Computed values

compound & space group & system & functional & remark & result \\
\hline
In-Ga-Zn oxide (amorphous, 1:3:2 metal atomic ratio) & - & O atom (neighbours Ga at 1.88 Å (which has 4 O), Ga at 1.91 Å (4 O), Ga at 1.96 Å (5 O)), pristine structure from quench run 4, 1 eV line broadening, absolute energy scale set by the measured peak of ZnO & LAK with a full core hole on r2SCAN geometries & such values missed their lab check; a learned potential made the glass & onset of the O K-edge absorption (where the cross-section reaches 0.25 Mb) 532.77 eV; centroid of the O K-edge absorption (over 528 to 548 eV) 538.86 eV; peak energy of the O K-edge absorption (1st of 3 peaks) 534.3 eV; peak energy of the O K-edge absorption (2nd of 3 peaks) 538.5 eV; peak energy of the O K-edge absorption (3rd of 3 peaks) 544.5 eV \\
gallium zinc oxide (amorphous, 1 Ga per 5 Zn) & - & Ga atom (neighbours O at 1.81, 1.84, 1.87 and 1.89 Å; nearest metal Zn at 2.84 Å; 4.74 Å from the defect) at an O vacancy (charge +1; the missing O was bonded to 1 Ga and 2 Zn; nearest metals Zn at 1.5 Å, Zn at 1.8 Å, Ga at 2.9 Å, Zn at 3.0 Å and Zn at 3.5 Å) & r2SCAN meta-GGA & not checked against measurements; a learned potential made the glass; it may ionize in a larger cell; this method's Ga and In couplings were 30 to 70% too small in two measured radicals; the isotropic part lacks core polarization; this form is never the stable one in HSE06 & isotropic ⁶⁹Ga hyperfine coupling 74.4 MHz; principal ⁶⁹Ga hyperfine value (smallest in size) 72.1 MHz; principal ⁶⁹Ga hyperfine value (middle in size) 72.2 MHz; principal ⁶⁹Ga hyperfine value (largest in size) 78.8 MHz \\
the first transition state in the aqueous cleavage of the Ti-N bond of Ti(OH)3-NH2 (a cluster model of the oxidised surface of a nitride of Ti) by HF2⁻ & - & 3 further explicit waters, etchant at 1 mol/L, a path on which the metal first binds the new group; at this point: Ti-F forms & B3LYP-D4/C-PCM & - & Ti-N distance (bond to the leaving group) 2.200 Å; magnitude of the imaginary frequency 77 cm-1; Ti-F distance (forming bond) 2.960 Å; angle between the forming bond and the bond to the leaving group 74 degrees \\
Mn adatom on porous free-standing graphene lacking one six-atom ring, the 6 dangling-bond edge atoms each capped by one H & - & - & HSE06+rVV10 on r2SCAN+rVV10 geometries & the same calculation in r2SCAN+rVV10 missed its lab check & binding energy (at its deepest site, against the free atom, positive if bound) 0.38 eV; energy relative to the free atom (at the transition state for passing through) 1.63 eV; energy relative to an adatom on the pristine sheet (at its deepest site) -0.34 eV; energy relative to an adatom on the pristine sheet (at the transition state for passing through) 1.66 eV \\
SiN adsorbed on Ni/Si-terminated NiSi(111) & - & - & optB88-vdW//rev-vdW-DF2 & the same calculation in rev-vdW-DF2 missed its lab check & formation energy (against NH3(g), SiH4(g) and H2(g)) -0.15 eV \\
clean Ru(0001) surface & - & reaction Ru(EtCp)(NC4H4) → Ru(EtCp)* + NC4H4* (Ru(EtCp)(NC4H4) = (ethylcyclopentadienyl)(pyrrolyl)ruthenium) at a full inhibitor layer of acetic acid (bound by AcOH → C2H3O2* + ½ H2; 7.6 per nm²), less one molecule per cell,, lateral cell area 1.57 nm², under 10 Pa of gas & transition-state theory on optB88-vdW//r2SCAN+rVV10 & not checked against measurements; a surface atom is drawn up, over an unknown barrier; an inhibitor lifts off the surface, over an unknown barrier; from a constrained structure, not a true saddle; includes a rearrangement of the surface; the inhibitors move aside, over an unknown barrier; with estimated vibrations & log10 of the rate constant of the reaction from the adsorbed state in s⁻¹ (250 °C) -54.4 \\
La$_{2}$CuGe$_{6}$ & Amm2, #38 & at the r2SCAN equilibrium geometry, lattice constants ordered b < a < c & LAK & - & ballistic conductance per area (across the (001) plane) 0.179 ×10¹⁵ S/m²; ballistic conductance per area (across the (100) plane) 0.316 ×10¹⁵ S/m²; ballistic conductance per area (across the (010) plane) 0.346 ×10¹⁵ S/m²; ballistic conductance per area (across the (110) plane) 0.311 ×10¹⁵ S/m²; ballistic conductance per area (across the (101) plane) 0.314 ×10¹⁵ S/m²; ballistic conductance per area (across the (011) plane) 0.343 ×10¹⁵ S/m² \\
oxygen ingress at the (111) face of copper & - & 2.0 × 10¹⁴ O atoms/cm², migration from the most favorable site no deeper than 2.15 Å to the most favorable one 2.15–4.3 Å deep & r2SCAN+rVV10 + harmonic transition-state theory on rescaled rev-vdW-DF2 geometries and vibrations & - & log10 of the rate constant in s⁻¹ (200 °C) -1.4; log10 of the rate constant in s⁻¹ (300 °C) 1.0; log10 of the rate constant in s⁻¹ (400 °C) 2.7 \\
Ge-doped brookite TiO$_{2}$ (1 Ge on Ti sites per 8 f.u.) & - & unstressed & HSE06 on r2SCAN+rVV10 geometries & the same calculation in r2SCAN+rVV10 missed its lab check; these methods wrongly put other TiO2 phases below rutile; the brookite cell's phonons weren't tested & energy relative to the rutile phase -25.8 meV per formula unit \\
wurtzite AlN & P63mc & B on Al's site next to O on N's site, charge -1, atom: O with 3 Al at 1.81 to 1.83 Å, part of the defect & r2SCAN meta-GGA & - & Bader charge of O (ground state) -1.69 e \\
bare TiN(100) versus amorphous Si3N4 with 4.3 NH2 and 4.3 NH per nm² & - & initial uptake of tricarbonyl(1,3-cyclohexadiene)ruthenium after the inhibitor butanal (100 Pa; a layer with a one-molecule gap in each cell wherever it stays), precursor at 10 Pa & transition-state theory on rev-vdW-DF2//r2SCAN+rVV10 (no better than guessing on published processes) & this method missed its lab check on sticking probabilities; first steps on ideal surfaces, not a film's selectivity; one patch of a glass that a learned potential made; the slab has a lower form; this approach missed its lab check on selectivity; uptake on TiN(100) is rough & log10 of the uptake rate on TiN(100) over that on Si3N4 (150 °C) -11.5; log10 of the uptake rate on TiN(100) over that on Si3N4 (250 °C) -9.5; log10 of the uptake rate on TiN(100) over that on Si3N4 (350 °C) -8.2 \\
splitting of chemisorbed SiH$_{2}$I into adsorbed SiHI and a hydrogen adatom on Si-terminated Mo$_{3}$Si(110) & - & - & harmonic transition-state theory on rev-vdW-DF2 & this method missed its lab check on barriers & log10 of the forward rate constant in s⁻¹ (200 °C) 10.7; log10 of the forward rate constant in s⁻¹ (300 °C) 11.1; log10 of the forward rate constant in s⁻¹ (400 °C) 11.4; log10 of the backward rate constant in s⁻¹ (300 °C, per site at unit coverages) 11.2 \\
LaMg$_{2}$Pd & Cmcm, #63 & crystal structure from r2SCAN, cell edges a, c, b in order of increasing length & HSE06 + Boltzmann transport with a constant mean free path & the same calculation in r2SCAN missed its lab check; the mean Hall coefficient's sign depends on the scattering that is assumed; so anisotropic that a polycrystal's value can lie far from the mean & ordinary weak-field Hall coefficient at 295 K (negative if electron-like) (field along a) 10.4 ×10⁻¹⁰ m³/C; ordinary weak-field Hall coefficient at 295 K (negative if electron-like) (field along b) -1.32 ×10⁻¹⁰ m³/C; ordinary weak-field Hall coefficient at 295 K (negative if electron-like) (field along c) -3.15 ×10⁻¹⁰ m³/C; ordinary weak-field Hall coefficient at 295 K (negative if electron-like) (averaged over directions) 1.98 ×10⁻¹⁰ m³/C \\
baddeleyite-type HfO$_{2}$ & - & Hf-site Be, spin state with total moment 0 μB for defect charge 0 and 1 μB for defect charge -1, metastable form of the defect at charge -1 & DD-r2SCAN & it has rearranged away from the named sites; the same atoms are lower as another defect; one charge is never the lowest (negative U); from an extrapolated curve; such values missed their lab check & relaxation energy (charge 0, from the geometry of charge -1) 3.18 eV \\
Ir & Fm$\bar{3}$m, #225 & O at an interstitial site & r2SCAN meta-GGA & - & relaxation volume (216-site supercell) 12.0 Å³; distance from the defect atom to the nearest Ir atom 1.94 Å; Bader charge of the O defect atom -0.95 e \\
gaseous nBuNH2 & - & name: butylamine & CCSD(T)//ωB97X-D3(BJ) & - & vertical ionization energy 9.35 eV; adiabatic ionization energy 8.67 eV \\
perovskite superlattice with SrTiO$_{3}$ and CaTiO$_{3}$ layered parallel to the (111) plane & - & alternating 1 and 1 cation planes, zero stress & DFT (PBEsol) & not checked against measurements & energy relative to 0.5 perovskite SrTiO3 + 0.5 perovskite CaTiO3 62.5 meV per formula unit \\
H atom transfer from adsorbed CH$_{3}$CH$_{2}$CH$_{2}$N(CH$_{3}$)CH$_{3}$ to the Al-terminated θ-CuAl$_{2}$(001) surface, leaving CH$_{3}$CHCH$_{2}$N(CH$_{3}$)CH$_{3}$* & - & - & r2SCAN+rVV10//rev-vdW-DF2 & the same calculation in rev-vdW-DF2 missed its lab check & activation barrier from the adsorbed reactant 1.27 eV; energy of the transition state relative to the gas-phase reactant 0.15 eV \\
Ge(100)-(2×1), with one OH and one H on each dimer, and every OH on the same side of the row & - & reaction O-H* + HfCl4 → O-HfCl3* + HCl (first ligand exchange), 1.28 nm² cell & ωB97M-V//r2SCAN+rVV10 & not checked against measurements & adsorption energy before reaction (negative if bound) -1.87 eV; reaction energy (from the separated reactants to the separated products) -0.87 eV; reaction energy (from the separated reactants to the adsorbed products, before desorption) -0.96 eV; desorption energy of the gaseous product 0.09 eV \\
C & Fd$\bar{3}$m, #227 & 1/2[1$\bar{1}$0](111) slip, on the shuffle plane, 3% out-of-plane compression, constant-stress work term included & r2SCAN meta-GGA & - & slip vector length 2.517 Å \\
the aqueous cleavage of the Si-O bond of Si(OSiH3)2F-OSiH3 (a cluster model of SiO2) by HCl & - & 3 further explicit waters, etchant at 1 mol/L, its parts already together, a second alternative to the lowest path found, associative path & ωB97M-V/SMD//B3LYP-D4 & this method missed its lab check & Gibbs energy barrier at 25 °C (largest rise from the reactants or any minimum reached first) 92.5 kJ/mol \\
gas-phase dissociative ionization e⁻ + GeMeF3 → GeMeF2 + F⁺ + 2 e⁻ & - & - & CCSD(T)//ωB97X-D3(BJ) & not checked against measurements & thermochemical threshold energy at 0 K 22.98 eV \\
β-Si3N4(0001) with 6.0 NH2 and 6.0 NH per nm² & - & band of the antisymmetric N-H stretch of hydrogen-bonded NH2 bonded to N (mixed with the N-H stretch of NH bonded to Mo and N; one mode per cell) at the reacting site after the step N-MoF5* + N2H4 → N-MoF4(NHNH2)* + HF (earlier: MoF6 binds at N-H and loses F as HF; one surface proton had also moved), 1.5 nm² cell & rev-vdW-DF2 & the product may have lower forms & mean length of the stretching bonds 1.026 Å \\
gaseous WO2Me⁻ & - & singlet, anion of: methyldioxotungsten & ωB97X-D3(BJ) & - & Hirshfeld charge on the W atom 0.23 e; Hirshfeld charge on each O atom -0.48 e; Hirshfeld charge on the methyl ligand -0.27 e \\
gaseous Rh(MeCp)(C4H6) & - & name: (butadiene)(methylcyclopentadienyl)rhodium & ωB97M-V without VV10//ωB97X-D3(BJ) & - & dipole moment 0.93 D \\
fourth intermediate in the aqueous oxidation of the Ga-P bond of Ga(OH)2(H2O)-PH2 (a cluster model of GaP) by H2O2 with H3O⁺ & - & 3 further explicit waters, etchant at 1 mol/L, its parts already together, multistep oxidation; at this point: with the bond whole and a new group other than water on the metal after the oxidant has split & ωB97M-V/SMD//B3LYP-D4 & - & Ga-P Wiberg bond order (bond to the leaving group) 0.71; intrinsic atomic orbital charge on the central Ga 1.21 e; intrinsic atomic orbital charge on the leaving P 0.86 e \\
NCl⁻ formation by electron attachment to gas-phase NCl$_{2}$ with loss of a neutral chlorine atom & - & - & ωB97M-V//ωB97X-D3(BJ) & not checked against measurements & thermochemical threshold energy at 0 K 1.28 eV \\
α-cristobalite SiO2(101) with 4.9 single silanols per nm² & - & N atom (in C6H17HfN2; bonded to 2 C and Hf; one of 2 alike) of the adsorbed product of the step O-Hf(NEtMe)3* + H2 → O-HfH(NEtMe)2* + HNEtMe (earlier: Hf(NEtMe)4 binds at O-H and loses NEtMe as HNEtMe), coverage 0.61 per nm² & r2SCAN ΔSCF on r2SCAN+rVV10 geometries & not checked against measurements; the product may have lower forms & core-level N 1s binding-energy shift (relative to N bonded to 2 C and Hf in gaseous Hf(NEtMe)4) 0.05 eV; initial-state part of the N 1s shift (relative to N bonded to 2 C and Hf in gaseous Hf(NEtMe)4) 0.54 eV; final-state (screening) part of the N 1s shift (relative to N bonded to 2 C and Hf in gaseous Hf(NEtMe)4) -0.49 eV \\
amorphous Ga2O3 & - & Ga atom (neighbours O at 1.87, 1.89, 1.92, 1.97 and 1.99 Å; nearest metal Ga at 2.90 Å; 4.7 Å from the defect) at an O vacancy (charge +1; the missing O was bonded to 3 Ga; nearest metals Ga at 1.7 Å, Ga at 2.1 Å, Ga at 2.4 Å, Ga at 3.2 Å and Ga at 3.4 Å) & HSE06 on r2SCAN geometries & a learned potential made the glass; this form is never the stable one in HSE06 & net s spin on the atom (in its PAW sphere) 0.007 electrons; net p spin on the atom (in its PAW sphere) 0.006 electrons; net d spin on the atom (in its PAW sphere) 0.001 electrons \\
In-Ga-Zn oxide (amorphous, 1:3:6 metal atomic ratio) & - & Ga atom (bonded to 5 O at 1.88 to 2.10 Å), quenched sample no. 2, free of defects & r2SCAN with semicore states & such values missed their lab check; a learned potential made the glass; the sign means little, as η is near 1 & quadrupole coupling C_Q of ⁷¹Ga -20.6 MHz \\
t-ZrO$_{2}$ (100) slab in vacuum (P42/nmc, 6 cation layers) & - & pristine surface, indexed using lattice parameters 3.6, 3.6 and 5.2 Å & r2SCAN+rVV10 & this method missed its lab check; the film left that phase as it relaxed, and what it became depends on the search & change from the bulk in the spacing between cation layers 1 and 2 (counted from the surface, mean of both faces) -35.9 %; change from the bulk in the spacing between cation layers 2 and 3 (counted from the surface, mean of both faces) 40.1 %; change from the bulk in the spacing between cation layers 3 and 4 (counted from the surface, mean of both faces) -29.6 % \\
MeOH adsorbed on Si(100)-(2×1), with one Cl on each dimer atom & - & coverage 0.85 per nm², intact & RPA@PBEsol//r2SCAN+rVV10 & not checked against measurements & adsorption energy (negative if bound) -0.16 eV \\